## the gas-phase addition WOF4 + SiH4 → W(SiH3)(OH)F4
ωB97X-D3(BJ) results
W Hirshfeld charge (first reactant): 1.01 e
reacting H-Si bond distance in reactant 2: 1.48 angstrom
H-Si Mayer BO (reacting bond, reactant 2): 0.96

## gas-phase CH3OH activation by W(CO)5 through oxidative addition to yield WH(CH3O)(CO)5
ωB97X-D3(BJ) results
W Hirshfeld charge (first reactant): 0.13 e
reacting O-H bond distance in reactant 2: 0.96 angstrom
O-H Mayer BO (reacting bond, reactant 2): 0.98
oxygen partial charge in reactant 2 (Hirshfeld scheme): -0.26 e

## the gas-phase addition WOCl4 + SiH4 → W(SiH3)(OH)Cl4
ωB97X-D3(BJ) results
W Hirshfeld charge (first reactant): 0.69 e
reacting H-Si bond distance in reactant 2: 1.48 angstrom
H-Si Mayer BO (reacting bond, reactant 2): 0.96

## addition reaction WOF4 + NH3 → W(NH2)(OH)F4 in the gas phase
ωB97X-D3(BJ) results
W Hirshfeld charge (first reactant): 1.01 e
reacting H-N bond distance in reactant 2: 1.01 angstrom
H-N Mayer BO (reacting bond, reactant 2): 1.00